Computed values

r²SCAN with HSE06 band edges run on ZnGeAsP (Cc), C(P), in the growth that favours it most finished: formation energy ΔEf with the Fermi level at the center of the bandgap = 1.72 eV
r²SCAN with HSE06 band edges run on Mg₂SiSe₄ (Pnma), Hᵢ, in the growth that favours it most finished: energy of formation for net charge +1 with the electron chemical potential at the VBM = 0.27 eV, energy of formation for net charge 0 with the electron chemical potential at the VBM = 2.48 eV, energy of formation for net charge -1 with the electron chemical potential at the VBM = 3.52 eV, energy of formation for net charge -2 with the electron chemical potential at the VBM = 7.04 eV, energy of formation for net charge -3 with the electron chemical potential at the VBM = 10.04 eV
r²SCAN with HSE06 band edges run on Li₄InAsO₆ (C2), Cr(Li), site 2a at 0 0.67 0 finished: E(3+/4+) - E_VBM = 0.73 eV, E_CBM - E(3+/4+) = 4.17 eV, E(2+/3+) - E_VBM = 1.15 eV, E_CBM - E(2+/3+) = 3.75 eV, E(+/2+) - E_VBM = 3.31 eV, E_CBM - E(+/2+) = 1.58 eV
r²SCAN with HSE06 band edges run on ScTaO₄ (Pnc2), Sc(Ta), in the growth that favours it most finished: energy of formation for net charge +2 with the electron chemical potential at the VBM = 1.95 eV, energy of formation for net charge +1 with the electron chemical potential at the VBM = 2.72 eV, energy of formation for net charge -1 with the electron chemical potential at the VBM = 4.42 eV, energy of formation for net charge -2 with the electron chemical potential at the VBM = 5.78 eV
DFT-r2SCAN run on YCu₂Ge₂ (I4/mmm), V(Cu)⁰, Cu-rich finished: unrelaxed E_form = 0.82 eV, change in net magnetic moment = 0.0 Bohr magnetons
DFT-r2SCAN run on Ba2TaO4 (I4/mmm), (103) surface, ending in O over O and Ba and, on the other side, ending in O over Ba finished: average surface energy = 0.87 J m-2, azimuthally averaged mean surface stress (tensile > 0) = -0.4 N/m
DFT-r2SCAN run on Hf₂GaSb₃ (P4̄m2), (1 0 1) face, outermost layer a half layer of Sb, subsurface Sb and 2 Hf finished: work function Φ = 4.60 eV
DFT-r2SCAN run on Nb5Te4 (I4/m), dilute Ir solute (remark: it replaces Nb; with a chemical potential of 0.0 eV for the replaced atom) finished: heat of solution ΔH_sol from the pure element = 0.33 eV
HSE06 on a learned potential's paths run on K₂PtCl₄ (P4/mmm), potassium vacancy (V(K)) diffusion, ion charge: 1, path: the easiest finished: diffusion barrier = 0.51 eV
r²SCAN with HSE06 band edges run on Pb2(BO3)Br (P321), interstitial H, in the growth that favours it most finished: formation energy ΔEf with the Fermi level at the center of the bandgap = 1.19 eV
DFT-r2SCAN run on Mg₃Ta₂O₈ (C2/c), (1 1 0) face, outermost layer 2 O, subsurface Mg, from the bulk band edges finished: E_vac − E_VBM = 7.50 eV
r²SCAN+U run on Mg2NiTa2O8 (C2/c), (001) surface, ending in half a plane of O over O, half a plane of O and O finished: unoccupied surface-state position below the conduction band edge = 0.60 eV, mean in-plane tensile surface stress = 2.5 N/m
DFT-HSE06 run on quartz (SiO₂) (P3₂21), (N(O) + Cuᵢ) complex finished: E(+/2+) - E_VBM = 0.69 eV, E_CBM - E(+/2+) = 7.09 eV, E(0/+) - E_VBM = 2.91 eV, donor ionization energy (0/+) = 4.88 eV
DFT-HSE06 run on C₄H₁₂N₂O₁₀P₂V₂ (P2₁/c), (0 0 1) face, outermost layer a half layer of H, subsurface 2 H and VO, from the bulk band edges finished: E_vac − E_VBM = 6.07 eV
DFT-HSE06 run on CuCdAlTe₃ (Cm), (0 1 0) face, outermost layer CuCdAlTe₃, subsurface CuCdAlTe₃, from the bulk band edges finished: electron affinity χ = 3.67 eV
DFT-r2SCAN run on ZrCuSi (Pnma), (0 0 1) face, outermost layer Cu, subsurface Si finished: displacement of surface copper atoms away from the middle of the slab = -0.09 angstrom
DFT-HSE06 run on ZnPdPt₂O₆ (Cmmm), (0 1 0) face, outermost layer a half layer of ZnPd, subsurface 2 O, from the bulk band edges finished: E_vac − E_VBM = 4.08 eV
DFT-r2SCAN run on MoRu₇ (P6̄m2), isolated W solute atom (remark: it replaces Mo; with a chemical potential of -0.29 eV for the replaced atom) finished: heat of solution ΔH_sol from the pure element = -0.31 eV
DFT-HSE06 run on β-Si3N4 (P63/m), Al on Si's site next to Hf on Si's site (remark: some electrons of Al_Si–Hf_Si(-2) may be the host's own) finished: E(2-/-) - E_VBM = 5.23 eV, E_CBM - E(2-/-) = 0.54 eV
DFT-r2SCAN run on Ba₅Bi₂O₉(O₂) (C2), (0 0 1) face, outermost layer a half layer of O, subsurface Ba, O and O and, on the other side, outermost layer a half layer of O, subsurface Ba, O and 2 O finished: average surface energy = 0.59 J m-2, ESS − EV (filled surface states) = 0.29 eV, unoccupied surface-state position below the conduction band edge = 0.15 eV, azimuthally averaged mean surface stress (tensile > 0) = 0.7 N/m
r²SCAN+rVV10 run on BiGaAl₂S₆ (C2/c) finished: depth of the monolayer conduction band minimum below the vacuum level = 3.56 eV, layer thickness between outermost atomic planes = 3.01 angstrom, interlayer distance in the bulk crystal = 5.81 angstrom, shortest interlayer contact = 3.39 angstrom
r²SCAN with HSE06 band edges run on Bi4V2O11 (P-1), O vacancy, site 2i at 0.44 0.81 0.14, in the growth that favours it most (remark: further charges may be stable) finished: formation energy ΔEf with the Fermi level at the center of the bandgap = -0.31 eV
DFT-r2SCAN run on skutterudite IrP3 (Im-3) finished: computed spin-orbit-corrected direct band-gap energy = 0.67 eV
r²SCAN+U run on LaFe₃(BO₃)₄ (R32), (112̄3) face, outermost layer O, subsurface 2 O and LaO and, on the other side, outermost layer 3 O, subsurface B finished: average surface energy = 1.01 J m-2, ESS − EV (filled surface states) = 0.56 eV, unoccupied surface-state position below the conduction band edge = 0.59 eV, azimuthally averaged mean surface stress (tensile > 0) = 1.1 N/m
r²SCAN with HSE06 band edges run on BaLa₂ZnS₅ (I4/mcm), V(La), in the growth that favours it most (remark: further charges may be stable) finished: energy of formation for net charge +3 with the electron chemical potential at the VBM = 2.16 eV, energy of formation for net charge +1 with the electron chemical potential at the VBM = 1.33 eV, energy of formation for net charge -1 with the electron chemical potential at the VBM = 2.97 eV, energy of formation for net charge -3 with the electron chemical potential at the VBM = 4.59 eV
DFT-HSE06 run on wurtzite BeSe, Cuᵢ finished: E(0/+) - E_VBM = 3.13 eV, donor ionization energy (0/+) = 0.99 eV, acceptor ionization energy (-/0) = 3.34 eV, E_CBM - E(-/0) = 0.78 eV
r²SCAN with HSE06 band edges run on ilmenite-type CuVO₃ (R3̄), Vac(O) (remark: further charges may be stable) finished: zero-phonon line (ZPL) for hole capture at q = +1 = 0.88 eV, E_rel (h⁺ capture at q = +1) = 0.15 eV, avg. phonon energy (h⁺ capture at q = +1) = 57 meV, lower-bound Huang-Rhys factor for capture of a hole by the defect with charge +1 = 2.7, classical nonradiative hole-trapping barrier (defect charge +1 before capture) = 0.85 eV, luminescence band maximum for radiative capture of a hole by the defect with charge +1 = 0.73 eV
DFT-r2SCAN run on monoclinic GdNbO₄, (0 1 0) face, outermost layer 2 O, subsurface Gd finished: E_surf = 0.79 J m-2
r²SCAN with HSE06 band edges run on Bi₂Mo₃O₁₂ (P2₁/c), Pb(Bi), site 4e at 0.09 0.13 0.42, in the growth that favours it most (remark: further charges may be stable) finished: formation energy ΔEf with the Fermi level at the center of the bandgap = 0.81 eV
DFT-r2SCAN run on ZnGe₀.₇₅Si₀.₂₅P₂ (I4̄2d), random mixed crystal finished: formation energy = -0.32 eV per atom
DFT-HSE06 run on wurtzite ZnO (P6₃mc), (Na(Zn) + V(Zn)) complex (remark: the host may rearrange around Na_Zn–v_Zn(0); a level of Na_Zn may be missing) finished: binding energy of the complex (Na(Zn)⁻ + V(Zn)⁺ → (Na(Zn)-V(Zn))⁰, positive means attraction) = 1.34 eV
r²SCAN+rVV10 run on Ba₂MgBi₂ (Cmc2₁), (0 1 0) face, outermost layer Ba, subsurface Bi, from the bulk band edges finished: E_vac − E_VBM = 3.00 eV